Computed values

r²SCAN run on Sc2AsSe (P63/mmc) finished: volume-normalized absorption cross section of a small nanosphere in water (400–700 nm) = 13 μm²/μm³, volume-normalized absorption cross section of a small nanosphere in water (700–1350 nm) = 12 μm²/μm³
r²SCAN run on orthorhombic BaSrAl4 (Imm2) finished: volume-normalized absorption cross section of a small nanosphere in water (400–700 nm) = 10 μm²/μm³, volume-normalized absorption cross section of a small nanosphere in water (700–1350 nm) = 3.2 μm²/μm³
r²SCAN run on orthorhombic Sr3Pt3Sn (Cmcm) finished: volume-normalized absorption cross section of a small nanosphere in water (400–700 nm) = 25 μm²/μm³, volume-normalized absorption cross section of a small nanosphere in water (700–1350 nm) = 7.4 μm²/μm³
r²SCAN run on orthorhombic Co5Ni3 (Cmmm) finished: volume-normalized absorption cross section of a small nanosphere in water (400–700 nm) = 12 μm²/μm³, volume-normalized absorption cross section of a small nanosphere in water (700–1350 nm) = 3.7 μm²/μm³
r²SCAN run on tetragonal YUPt6 (P4/mmm) finished: volume-normalized absorption cross section of a small nanosphere in water (400–700 nm) = 6.4 μm²/μm³, volume-normalized absorption cross section of a small nanosphere in water (700–1350 nm) = 2.4 μm²/μm³
r²SCAN run on orthorhombic BaAgCd2 (Cmcm) finished: volume-normalized absorption cross section of a small nanosphere in water (400–700 nm) = 17 μm²/μm³, volume-normalized absorption cross section of a small nanosphere in water (700–1350 nm) = 5.6 μm²/μm³
r²SCAN run on hexagonal Sc4BiP3 (P63/mmc) finished: volume-normalized absorption cross section of a small nanosphere in water (400–700 nm) = 14 μm²/μm³, volume-normalized absorption cross section of a small nanosphere in water (700–1350 nm) = 7.6 μm²/μm³
r²SCAN run on tetragonal BaN2 (I4/mmm) finished: volume-normalized absorption cross section of a small nanosphere in water (400–700 nm) = 47 μm²/μm³, volume-normalized absorption cross section of a small nanosphere in water (700–1350 nm) = 5.6 μm²/μm³